Calculated properties

## Li2Ge5 [P4/mbm]
AM05 results
formation energy: -0.10 eV per atom

## HfPdRuSi2 [I-4m2]
PET-OMat-S (machine-learned potential) results
formation energy: -0.70 eV per atom

## In3Ga3N4As2 [P3m1]
GGA-PBEsol results
formation energy: 0.01 eV per atom

## AgCo [Pm-3m]
PET-OMat-S (machine-learned potential) results
formation energy: 0.53 eV per atom

## SrCuGaP2 [I-4m2]
WC results
formation energy: -0.60 eV per atom

## C3Hf4N4Zr3 [I4mm]
PET-MAD-S 1.6 (machine-learned potential) results
formation energy: -1.63 eV per atom

## BeGePt2 [Fm-3m]
GGA-PBEsol results
formation energy: -0.33 eV per atom

## HfZrGe2O8 [Amm2]
r²SCAN results
formation energy: -2.57 eV per atom

## ordered KTa0.5Nb0.5O3 [Fm-3m]
PW91 results
remark: doubtful: it includes the strain energy of another functional's geometry
formation energy: -2.69 eV per atom

## CdPbSSe [P4/mmm]
PET-OMat-S (machine-learned potential) results
formation energy: -0.48 eV per atom

## MoNiSi2 [Pmn2_1]
GGA-PBE results
formation energy: -0.32 eV per atom

## Ag2La [P6/mmm]
SCAN results
remark: doubtful: it includes the strain energy of another functional's geometry
formation energy: -0.34 eV per atom